compound & space group & case & method & result \\
\hline
TaCuNi & No. 194 & using the TaIrNi cell parameters & LAK & N(E) within ~0.2 eV of E$_{F}$ 0.666 states/eV per atom; largest local spin magnetic moment μ$_{spin}$ 0.000 μ_B \\
niobium metal (Nb) & - & +2% biaxial strain parallel to (001), zero out-of-plane strain & HSE & N(E) within ~0.2 eV of E$_{F}$ 1.300 states/eV per atom; avg. Fermi velocity v$_{F}$ 6.437 10⁵ m/s \\
Ba$_{2}$RuTaO$_{6}$ & No. 225 & - & PBEsol+U+SOC & N(E) within ~0.2 eV of E$_{F}$ 0.364 states/eV per atom; largest local spin magnetic moment μ$_{spin}$ 0.747 μ_B; largest magnitude of the atomic orbital moment μ$_{L}$ 0.081 μ_B \\
CdCuOS & No. 129 & -0.75% biaxial strain parallel to (100) & TM & N(E) within ~0.2 eV of E$_{F}$ 0.253 states/eV per atom \\
La2BiO2 & I4/mmm & +3.38% shear strain between [001] and [100] & r2SCAN+D4 & N(E) within ~0.2 eV of E$_{F}$ 0.153 states/eV per atom \\
VNbC$_{2}$ & No. 25 & - & r²SCAN & N(E) within ~0.2 eV of E$_{F}$ 0.899 states/eV per atom; avg. Fermi velocity v$_{F}$ 2.670 10⁵ m/s \\
vanadium diantimonide (VSb$_{2}$) & No. 140 & using the FeSb$_{2}$ cell parameters & HISS & N(E) within ~0.2 eV of E$_{F}$ 0.404 states/eV per atom \\
NbP$_{4}$ & No. 15 & using the MoP$_{4}$ cell parameters & GGA-PBEsol & N(E) within ~0.2 eV of E$_{F}$ 0.416 states/eV per atom \\
Mg$_{2}$Y$_{3}$Al & No. 164 & using the Mg$_{2}$Y$_{3}$In cell parameters & optB86b-vdW & N(E) within ~0.2 eV of E$_{F}$ 0.998 states/eV per atom \\
Hf$_{2}$RuRh & No. 225 & - & GGA-PBEsol & N(E) within ~0.2 eV of E$_{F}$ 0.805 states/eV per atom; avg. Fermi velocity v$_{F}$ 4.017 10⁵ m/s \\
Zr$_{2}$GaSb$_{3}$ & No. 115 & under +3.6% shear between [100] and [001] & BLYP & N(E) within ~0.2 eV of E$_{F}$ 0.460 states/eV per atom; energy relative to the unstrained structure 4.019 meV/atom; shear stress component 1.411 GPa \\
TiNb$_{5}$ & No. 12 & - & r²SCAN & N(E) within ~0.2 eV of E$_{F}$ 1.456 states/eV per atom \\